DFT results

monoclinic SrBr₂·2H₂O (space group C2/m, #12) by HSE -> computed band gap 5.73 eV